| Compound | Case | Method | Remark | Result |
|---|---|---|---|---|
| polar o-HfO₂ (011) (bulk Pmn2_1, free-standing slab, 5 cation layers) | planes indexed in a 3.4 × 5.1 × 3.8 Å lattice, strained by +1.5% along both in-plane axes, bare surfaces | r2SCAN+rVV10 | not checked against measurements; the k-mesh can miss a band edge | electron affinity (EA) based on the bulk conduction band edge, on the face with positive polarisation charge 3.12 eV; χ (bulk CBM, P⁻ surface) 3.12 eV |
| isolated slab with 6 metal-atom layers built from bulk P21/c ZrO₂ in the (100) orientation | H₂O uptake: 1 per 28 Å² per face | HSE06 on r2SCAN+rVV10 geometries | not checked against measurements; sensitive to the arrangement of H; the k-mesh can miss a band edge | electron affinity from the bulk CBM, averaged over both surfaces 2.46 eV |
| freestanding (110)-oriented nonpolar Pbcn Hf₀.₅Zr₀.₅O₂ thin film with a thickness of 4 cation layers | pristine surface, alternating planes of hafnium and zirconium, indexed using lattice parameters 5.0, 5.7 and 5.2 Å | one-shot HSE06 on r2SCAN+rVV10 orbitals and geometries | not checked against measurements; the k-mesh can miss a band edge | electron affinity from the bulk CBM, averaged over both surfaces 1.26 eV |